First-principles data

A Ru atom (in C7H9Ru; bonded to 5 C, and to 3 Ru of the surface) of the adsorbed product of the step Ru(EtCp)2 → Ru(EtCp)* + EtCp* on clean Ru(0001) surface (surface concentration Γ = 0.99 nm⁻²) was studied in PBEsol ΔSCF on r²SCAN+rVV10 geometries (remark: not checked against measurements; the product may have lower forms; less sure for a transition metal in a compound), where its core-level Ru 3d5/2 binding-energy shift (relative to Ru bonded to 10 C in gaseous Ru(EtCp)2, after adding the adsorbate-free surface's work function) equals -0.50 eV. A free-standing 0.77 nm thick (010) film of RhSi [Pnma] (5 atomic layers, 300 K, current along [100]) was studied in DFT-r2SCAN (remark: not checked against measurements; magnetic here, unlike the bulk, perhaps spuriously; functionals differ widely on its moments), where its ballistic Landauer conductance per unit width at μ − E_F = -0.2 eV equals 3.23 G₀/nm, its ballistic Landauer conductance per unit width at μ − E_F = -0.1 eV equals 2.88 G₀/nm, its ballistic Landauer conductance per unit width at μ − E_F = +0.1 eV equals 3.62 G₀/nm and its ballistic Landauer conductance per unit width at μ − E_F = +0.2 eV equals 3.74 G₀/nm. V migration by the interstitial mechanism in NbB2 [P6/mmm] was studied in DFT-r2SCAN, where its QTAIM charge of V in the ground-state configuration equals 0.64 e, its magnetic moment of V in the lowest-energy state equals 0 μB, its defect-induced volume change upon relaxation, lowest-energy state equals 21.4 Å³ and its nearest vanadium-boron separation in the lowest-energy state equals 1.97 Å. The band of the twist of NH2 bonded to Hf and N (mixed with the rock of NH2 bonded to Hf and N; bend of NH bonded to Hf and N; one mode per cell) at the reacting site after the step N-HfCl3* + N2H4 → N-HfCl2(NHNH2)* + HCl (earlier: HfCl4 binds at N-H and loses Cl as HCl) on β-Si3N4(0001) with 6.0 NH2/nm² and 6.0 NH/nm² (cell area 1.5 nm²) was studied in r²SCAN+rVV10 (remark: not checked against measurements; the product may have lower forms), where its out-of-plane IR intensity per cell equals 1.9 km/mol. Within r²SCAN+rVV10, wurtzite-structure GaN containing 12.5 at.% zinc and 12.5 at.% germanium relative to total cations (cell and ions relaxed to zero stress, single Ga36Zn6Ge6N48 SQS cell) is found to have a Ga effective coordination number of 3.9, an average bond length of Ga of 1.940 Å, a Ge effective coordination number of 3.9, an average bond length of Ge of 1.878 Å, a Zn effective coordination number of 4.0 and an average bond length of Zn of 2.011 Å. the reaction Ir(EtCp)(chd)* → Ir(cyclo[CH2CHCHCHCHCH])(EtCp)* + H* on Ir(111) precovered with 3.7 NH per nm² (1.61 nm² cell, chd: 1,3-cyclohexadiene) was studied in optB88-vdW//rev-vdW-DF2 (remark: the same calculation in rev-vdW-DF2 missed its lab check on clean surfaces' barriers; the layer has a lower arrangement that the search missed; the search may have missed a lower arrangement of the layer; it binds differently on the clean surface), where its E_TS(covered) − E_TS(clean), both relative to the gas phase equals 0.77 eV. Within DFT-PBEsol, the band of the O-H stretch of OH bonded to Hf and Si (one mode per cell) at the reacting site before the step Hf-O-H* + GaMe3 → Hf-O-GaMe2* + CH4 (earlier: HfCl4 binds at O-H and loses Cl as HCl, then H2O replaces the grafted group's Cl with OH, releasing HCl (three times)) on α-cristobalite SiO2(101) with 4.9 single silanols per nm² (1.6 nm² cell) is found to have a d_avg of the bonds involved in the stretching mode of 0.982 Å. The reaction O-H* + AsCl3 → O-AsCl2* + HCl (first ligand exchange) on monoclinic HfO2(-111) bearing 2.3 terminal OH and 2.3 bridging OH per nm² (hydroxylated) (1.31 nm² supercell) was studied in RPBE//r²SCAN+rVV10 (remark: r2SCAN+rVV10 missed its lab check on barriers; the reference surface relaxed to a lower form; the surface rearranged as it relaxed), where its E_a (from the adsorbed state) equals 0.47 eV, its E(TS) − E(separated reactants) equals 0.33 eV, its ΔE‡_rev (adsorbed products → TS) equals 0.27 eV and its overall barrier height including desorption, max(E_j − E_i) over all states i and later states j equals 0.47 eV. The nearest metal to an H on metal at an O vacancy holding two H (charge 0) in non-crystalline In–Ga–Zn oxide with [In]:[Ga]:[Zn] = 1:2:1 was studied in LAK on r²SCAN geometries (remark: such values missed their lab check; a learned potential made the glass; some sites include a lasting rearrangement of the glass), where its magnitude of the ⁶⁷Zn quadrupole coupling constant C_Q, averaged over 4 sites where the metal is Zn equals 23.0 MHz, its 4-site minimum of the magnitude of C_Q = eQV_zz/h for Zn-67 where the atom in question is Zn equals 10.9 MHz, its max abs(C_Q) of ⁶⁷Zn over 4 sites where the atom is Zn equals 50.1 MHz, its 1σ dispersion in the magnitude of C_Q (e²qQ/h) for ⁶⁷Zn over 4 zinc sites equals 18.3 MHz, its site-averaged magnitude of the ⁷¹Ga NMR quadrupolar coupling C_Q (9 such Ga sites) equals 18.5 MHz and its magnitude of the weakest ⁷¹Ga NMR quadrupolar coupling C_Q among 9 such Ga sites equals 8.9 MHz. Within TASK on r²SCAN geometries, hydrogen-doped P6₃mc ZnO with 1.39% substitution on the oxygen sublattice (5.9×10²⁰ dopant atoms/cm³) (neutral dopants arranged periodically, fixed undoped r2SCAN cell, without spin-orbit interaction) (remark: not checked against measurements) is found to have a height of the Fermi level above the conduction band bottom for rigid-band doping of the pure crystal to the same free-electron density of 0.789 eV and a density of states at the Fermi energy for a rigid-band model of the pristine host with equal electron density of 1.4e+21 per eV per cm³. Within harmonic transition-state theory on r²SCAN+rVV10//rev-vdW-DF2, SiH2Cl2* dissociation to SiHCl2* + H* over F-precovered (15.4 nm⁻²), Si-terminated C54-TiSi2(111) (surface cell area 1.36 nm²) (remark: the same calculation in rev-vdW-DF2 missed its lab check on clean surfaces' barriers; the layer has a lower arrangement that the search missed; the surface itself rearranges; counts from the reactant's rearranged layer; may include a further rebuilding of the surface; may be too fast, as any rise to the separated fragments isn't counted) is found to have a log10 of the reactive sticking coefficient at 300 °C, neglecting site blocking by the layer of -12.7. Within DFT-r2SCAN, an O vacancy with added NH near the a-HfO2/a-In2O3 interface (distance from interface 1 into the amorphous In2O3: 1.3 Å) (remark: one site in one model; a nearby site is lower; a lower state of another sort isn't counted; a lower structure may be missing; the passivant doesn't stay bonded at the defect; the defect moves or rebonds away from this site; an unsure charge correction; its depth differs with its charge; not checked against measurements) is found to have a NH binding energy in the n-type limit (ε_F at the CBM of amorphous In2O3, isolated-radical reference, positive means bound) of 2.25 eV. an extra Au atom in amorphous Pd80Si20 (relaxed from the largest voids, mean over sites) was studied in PBEsol on r²SCAN geometries (remark: the same calculation in r2SCAN missed its lab check; a learned potential made the glass; other atoms move most in some hops; single hops understate the barrier to diffusion), where its lowest single-hop migration barrier equals 0.84 eV. Within DFT-HSE06, an In vacancy near the HfO2/InAs(001) interface with In termination (cation-terminated InAs(001)/HfO2, lower face, interface 2, 1.0 Å inside the InAs, 2 As + 2 O site coordination) (remark: one site in one model; a metastable level; the defect moves or rebonds away from this site; this method missed its lab check; includes rebonding) is found to have a configuration-coordinate difference ΔQ between the +2 and +1 charge states of 12.7 amu^½ Å. a bilayer of boron phosphide on MoSSe (Se-Mo-S from the bottom) in AbA Ca stacking (sites lettered from the bottom, anions in capitals, strained to a common lattice) was studied in r²SCAN+rVV10 (remark: not checked against measurements), where its E_v(K) vs. top-surface vacuum level equals -5.370 eV, its share of the VBM partial charge density in layer 1 from the bottom equals 4 %, its share of the VBM partial charge density in layer 2 from the bottom equals 96 %, its conduction band minimum at K relative to the top vacuum level equals -4.291 eV, its contribution of layer 1 from the bottom to the conduction band minimum equals 100 % and its contribution of layer 2 from the bottom to the conduction band minimum equals 0.00 %. Gallium on the silicon site complexed with oxygen on the carbon site in 4H-silicon carbide (4H polytype, charge 0, spin 1/2, on the hexagonal site of Si and the quasi-cubic site of C, about C1 symmetry, nucleus: C with 4 Si at 1.88 to 1.89 Å, 4.6 Å from the atom with the most spin) was studied in DD-PBE0 on HSE06 geometries, where its A_iso(¹³C) equals 29.2 MHz, its dipolar ¹³C hyperfine coupling constant T (A∥ = a_iso + 2T) equals 1.09 MHz and its Voronoi spin population of the atom equals 0.014 electrons.